DFT results

Crystal; Space group; System; Functional; Mean bond length at the Y site for 10-fold coordination [Å]; Mean bond length at the Sc site for 10-fold coordination [Å]
YScTa₂Ir₄Sb₄; Pm; superlattice with a 1 + 1 repeat; r2SCAN; 3.037; 3.000